Calculated properties

When the (112) facet of famatinite-type AsCu3Se4 is calculated with DFT-r2SCAN, the surface energy is 0.3 J/m².
When ScRhTe (F-43m) (temperature: 600, bands: hse06, carriers: holes, doping: 19) is calculated with AMSET without the carriers' screening of phonons (r²SCAN's bands fitted to HSE06's, with spin-orbit coupling), the Seebeck coefficient with 10¹⁹ holes per cm³ at 600 K by AMSET is 308 μV/K, the peak power factor with holes at 600 K by AMSET is 30.9 μW/(cm K²), the peak power factor with holes at 600 K by AMSET along the best axis is 30.9 μW/(cm K²), the ratio of the best axis's peak power factor with holes at 600 K by AMSET to the worst axis's at that doping is 1.0 and the peak figure of merit with holes at 600 K for an assumed lattice is 0.86.
We ran Boltzmann transport with scattering in proportion to the density of states (r²SCAN's bands fitted to HSE06's, with spin-orbit coupling) on α-ScO(OH) (Pnma) (temperature: 300, bands: hse06, doping: 19) and found that its Seebeck coefficient with 10¹⁹ electrons per cm³ at 300 K, with scattering in proportion to the density of states is -414 μV/K and its Seebeck coefficient with 10¹⁹ holes per cm³ at 300 K, with scattering in proportion to the density of states is 373 μV/K.
We ran r²SCAN+rVV10 on LiY3Te4 (R-3m) and found that its computed band gap is 0.0 eV.
We ran DFT-r2SCAN on MgRu2Sb (Fm-3m, No. 225) and found that its net magnetic moment is 0.0 μB per atom.
When Ba2Lu2O5 (Ima2, No. 46) is calculated with Boltzmann equation in r²SCAN, the share of the lattice thermal conductivity that is tunnelling between modes at 300 K by the Boltzmann equation in r2SCAN is 13.97 %, the ratio of the best direction's lattice thermal conductivity to the worst's at 300 K by the Boltzmann equation in r2SCAN is 1.09, the lattice thermal conductivity in its worst direction at 300 K by the Boltzmann equation in r2SCAN is 2.46 W/(m K), the mean width of the phonons, as a share of their frequency, at 300 K by the Boltzmann equation in r2SCAN is 3.43 % and the mean lattice thermal conductivity in r2SCAN at 300 K is 2.57 W/(m K).
When the (131) facet of As2Sc5Se4 (C2/m, No. 12) is calculated with r²SCAN+rVV10, the surface energy is 0.8 J/m².
We ran rev-vdW-DF2 on GeSbSe (C2/m, No. 12) and found that its volume is 28 Å³ per atom.
We ran DFT-r2SCAN on Ho4C2As (Cmcm) and found that its transmittance of daylight through a film 10 nm thick is 40 %, its plasmonic quality −ε1/ε2 at 633 nm is 0.00, its reflectance at 633 nm is 36 %, its contrast of the reflectance between polarisations at 633 nm is 5 points, its mean ε2 of the transitions between bands from 800 to 2500 nm is 9.2 and its mean absorption of a small sphere in water from 700 to 1350 nm is 4.5 μm² per μm³.
When N5Ta4 (I4/m, No. 87) is calculated with anisotropic Eliashberg theory in r²SCAN, the superconducting temperature by anisotropic Eliashberg theory in r2SCAN is 12.3 K.
We ran r²SCAN, with independent particles on NdPtIn (P-62m) and found that its film's extinction coefficient k at 193 nm is 1.83 and its film's refractive index n at 193 nm is 1.22.
We ran AMSET without the carriers' screening of phonons (r²SCAN's bands fitted to HSE06's, with spin-orbit coupling) on Al2SbSe4 (P4/nnc, No. 126) and found that its share of polar phonons in the pure crystal's scattering of electrons at 900 K is 96 %, its ratio of the best axis's peak power factor with electrons at 900 K by AMSET to the worst axis's at that doping is 1.1, its peak power factor with electrons at 900 K by AMSET along the best axis is 1.5 μW/(cm K²), its conductivity with 10¹⁹ electrons per cm³ at 900 K by AMSET is 1 S/cm and its mobility with 10¹⁹ electrons per cm³ at 900 K by AMSET is 0.0 cm²/(V s).
We ran DFT-r2SCAN on the (11-20) facet of AgScSe2 (P3m1, No. 156) and found that its surface energy is 0.5 J/m².
When HfMoN2 (Pnma, No. 62) is calculated with DFT-HSE06, the formation energy is -1.2 eV per atom.
We ran DFT-r2SCAN on the (110) facet of MgS4Zn3 (P-43m, No. 215) and found that its surface energy is 0.6 J/m².
We ran r²SCAN+rVV10 on Hg3CdSe4 (Pmn21) and found that its density is 7.40 g/cm³, its energy above competing phases is 25 meV/atom and its cohesive energy is 2.14 eV/atom.
We ran DFT-HSE06 on Ge4Se3Te (R3m, No. 160) and found that its computed least direct gap is 0.37 eV.
We ran Boltzmann equation in r²SCAN on Cu2SiO3 (Cmc21) and found that its share of the lattice thermal conductivity that is tunnelling between modes at 300 K by the Boltzmann equation in r2SCAN is 9.52 %, its ratio of the best direction's lattice thermal conductivity to the worst's at 300 K by the Boltzmann equation in r2SCAN is 1.67, its lattice thermal conductivity in its worst direction at 300 K by the Boltzmann equation in r2SCAN is 2.83 W/(m K), its mean width of the phonons, as a share of their frequency, at 300 K by the Boltzmann equation in r2SCAN is 2.76 % and its mean lattice thermal conductivity in r2SCAN at 300 K is 3.72 W/(m K).
We ran DFT-r2SCAN on AlSiTc (I4mm, No. 107) and found that its net magnetic moment is 0.0 μB per atom.
We ran DFT-HSE06 on Ca2Mn3O8 (C2/m) and found that its highest vibration at Γ, without the longitudinal shift, in HSE06 is 694 cm⁻¹, its strength of the strongest infrared line in HSE06 is 1933 km/mol per formula unit, its strength per volume of all the infrared lines in HSE06 is 83.09 km/mol per Å³ and its share of the strongest infrared line in the strength of all, in HSE06 is 16 %.
When 1T-platinum ditelluride is calculated with Meep, on r²SCAN+D4, the wire-grid extinction ratio at 365 nm is 21.4 dB and the wire-grid transmittance at 365 nm is 66 %.
When chalcopyrite lithium indium diselenide is calculated with r²SCAN+rVV10, the volume is 26 Å³ per atom.
We ran the Bethe-Salpeter equation for an X-ray absorption spectrum (on r²SCAN's bands) on IO5Sm (C2/c, No. 15) (remark: at one of O's 3 sites) and found that its cross-section at the first peak of the O K edge by the Bethe-Salpeter equation is 1.97 Mb.
We ran HSE06's form (at 20% exact exchange) with spin-orbit coupling on CuO2Rb5S (P4/mmm, No. 123) (plane: (1 0 0), donors: 10, acceptors: 10, bias: 0.3, share: 20) and found that its computed excess of its least direct gap over that gap is 0.02 eV and its density-of-states mass of the n side's electrons is 0.68 mₑ.
When LaN3V (C2/m, No. 12) is calculated with DD-r²SCANH with spin-orbit coupling, the computed band gap is 0.5 eV.
When Sc3GeS2 (Immm) is calculated with DFT-r2SCAN, the product of λ and the phonons' mean square energy in r2SCAN, with any correction for spin-orbit coupling is 182 meV², the logarithmic mean energy of the phonons that couple in r2SCAN, with any correction for spin-orbit coupling is 25.4 meV and the thermodynamic critical field at 0 K is 0 mT.
We ran DFT-r2SCAN on YTa2Al4 (I4/mmm) and found that its density is 7.23 g/cm³, its energy above competing phases is 6 meV/atom, its cohesive energy is 5.34 eV/atom and its states at Fermi level is 0.38 per eV per atom.
We ran r²SCAN's bands fitted to HSE06's (with spin-orbit coupling) on CdSe5Zn4 (I-4m2, No. 119) and found that its band gap of the bands used, in HSE06 with spin-orbit coupling is 1.98 eV.
We ran DFT-r2SCAN on In6O7Si2 (P-3, No. 147) and found that its volume is 19 Å³ per atom.
When GaS2Sc4 (Cmcm, No. 63) is calculated with DFT-r2SCAN, the shear modulus is 49 GPa and the Young's modulus is 125 GPa.
When In4P3Sb (P-43m, No. 215) is calculated with r²SCAN+rVV10, the density is 5.07 g/cm³, the energy above competing phases is 43 meV/atom and the cohesive energy is 3.27 eV/atom.
We ran DFT-r2SCAN on Bi5InNa2 (I4/mmm, No. 139) and found that its width of the hyperbolic range of photon energy is 0.00 eV, its chroma C* is 1, its lightness L* is 90, its redness a* is 0.00, its yellowness b* is 1 and its least plasma energy over polarisations is 5.22 eV.